Computed values

With DFT-PBEsol, we obtain for Y₂Sn₃Si₂ (space group C2/m) a volume per atom of 22.7 Å³/atom.